Calculated properties

| formula | case | functional | remark | result |
|---|---|---|---|---|
| amorphous In-Ga-Zn oxide (In:Ga:Zn = 2:1:3) | O atom (bonded to 1 In and 2 Zn; to 1 In and 3 Zn without the defect; 1.97 Å from the defect) at interstitial H (charge -1; as a hydroxyl; nearest metals Zn at 2.5 Å, In at 2.7 Å, Zn at 2.7 Å, Zn at 2.8 Å and In at 3.1 Å) | r2SCAN meta-GGA | such values missed their lab check; a learned potential made the glass; metals trap two of the electrons, and in HSE06 such forms are almost never as stable as charge +1; includes a lasting rearrangement of the glass | nuclear quadrupole coupling constant C_Q of ¹⁷O 3.67 MHz; η_Q 0.17 |
| AlN | pair made of a C-on-N substitution and an Y-on-Al substitution, charge 0, spin 1/2, about C3v symmetry, nucleus: Al with 4 N at 1.88 to 1.89 Å, 4.19 Å from the atom with the most spin, mean of 6 alike | PBEsol on HSE06 geometries | - | ²⁷Al nuclear quadrupole coupling constant (NQCC) 1.13 MHz; Voronoi atomic spin population ρ 0.003 electrons |
| In2O3 in the amorphous state | In atom (bonded to 5 O; 2.94 Å from the defect) at interstitial H (charge -1; as a hydroxyl; nearest metals In at 2.6 Å, In at 2.7 Å, In at 2.9 Å, In at 3.2 Å and In at 3.2 Å) | r2SCAN meta-GGA | such values missed their lab check, which had only other elements; a learned potential made the glass; metals trap two of the electrons, and in HSE06 such forms are almost never as stable as charge +1; includes a lasting rearrangement of the glass | ¹¹⁵In NQCC (C_Q) 172 MHz; η_Q 0.48 |
| argutite (GeO2) | interstitial Ti atom, best-case growth conditions for incorporation, μ_Ti = -4.55 eV with the elemental standard state as zero | r²SCAN with HSE06 band edges | a lower state may be missing; not checked against measurements | formation energy E_f of the defect with charge +2 for a Fermi level at the top of the valence band -0.03 eV |